r2SCAN predicts that AgMgSe₂ (P4/mmm, #123) has an Ag 4d electron count per atom (filled states) of 9.7, an EF-referenced center of mass of the occupied Ag 4d partial DOS of -4.27 eV, a Se 4p electron count per atom (filled states) of 5.0 and an EF-referenced center of mass of the occupied Se 4p partial DOS of -2.82 eV.
r2SCAN+U gives Li₃CuB₃O₇ (P1̄, #2) a formation enthalpy of -2.4 eV atom⁻¹.
r2SCAN gives RhPdZn₄ (C2/m, #12) a Rh–Zn nearest-neighbor distance of 2.63 angstrom and a Pd–Zn nearest-neighbor distance of 2.66 angstrom.
r2SCAN gives Ca₄Au₃Ge (I4/mmm, #139) a formation enthalpy of -0.8 eV atom⁻¹.
r2SCAN predicts that TiPH (P6̄m2, #187) has a ρλ product along the least favorable axis of 337 ×10⁻¹⁶ Ω m².
r2SCAN predicts that Rb2PuTa3O12 (R-3m) has an energy above hull (E_hull) of 34 meV per atom, an E_coh of 6.27 eV atom⁻¹, a mass density of 6.51 g/cm^3 and a formation energy E_f calculated with spin–orbit coupling (SOC) of -2.823 eV atom⁻¹.
r2SCAN predicts that Na₃U₂NpN₆ (C2/m, #12) has a magnetization M of 0.3 Bohr magnetons per atom.
r2SCAN gives Ti₃Cu₄ (I4/mmm, #139) a rigidity modulus of 68.4 GPa, an elastic modulus of 178 GPa, a Poisson ratio (ν) of 0.30, a mass density of 6.89 g/cm^3, a bulk modulus under hydrostatic loading of 149 GPa and a universal anisotropy index A^U of 1.3.
r2SCAN shifted to the HSE06 gap predicts that BiZnInF₆ (P312, #149) has a refractive index n (λ → ∞) of 1.71, a high-frequency dielectric constant of 2.94, a refractive index at 589 nm of 1.76, a long-wavelength birefringence of 0.026, a birefringence at 589 nm of 0.024 and an Abbe value of 21.
r2SCAN gives Ag₁₂Sb₄S₁₃ (I4̄3m, #217) a formation enthalpy of -0.2 eV atom⁻¹.
r2SCAN gives SrNi₂ (C2/m, #12) an elastic constant C11 of 97.8 GPa, an elastic constant C12 of 39.3 GPa, an elastic constant C13 of 50.0 GPa, an elastic constant C22 of 157 GPa, an elastic constant C23 of 40.4 GPa and an elastic constant C33 of 106 GPa.
r2SCAN+rVV10 gives Ba2MnSe3 (Cmcm) (remark: elastically unstable) a mass density of 4.87 g/cm^3.